crystal, case, functional, remark, result
cubic diamond (carbon), "B_C-Mg_C complex, charge +1, spin 1, about C3v symmetry, nucleus: C with 4 C at 1.53 to 1.54 Å, 3.74 Å from the atom with the most spin, mean of 6 alike", r²SCAN on HSE06 geometries, in a test radical the isotropic part was over 25% off the all-electron value, isotropic ¹³C hyperfine coupling a 2.57 MHz; axial ¹³C hyperfine coupling b (A∥ = a + 2b) 0.84 MHz
zinc-blende silicon carbide, "Co_Si, 3C polytype, charge -1, spin 2, about D2d symmetry, nucleus: C with 4 Si at 1.87 to 1.89 Å, 4.77 Å from the atom with the most spin, mean of 8 alike", PBEsol on HSE06 geometries, not a gapped ground state in this method, isotropic ¹³C hyperfine coupling a 3.83 MHz; axial ¹³C hyperfine coupling b (A∥ = a + 2b) 0.62 MHz; net spin on the atom (in its Voronoi cell) 0.021 electrons